Calculated properties

We ran r2SCAN on interstitial O near the orthorhombic HfO2(100)/amorphous SiO2 interface (0.1 Å into the orthorhombic HfO2 from interface 1, bonded to 4 Hf at charge +1, bonded to 3 Hf at charge -2) (remark: one site in one model; a metastable level in HSE06; the defect moves or rebonds away from this site; its depth differs with its charge; the same calculation in HSE06 missed its lab check) and found that its transition level above valence band of orthorhombic HfO2 (0/-1) is 2.37 eV.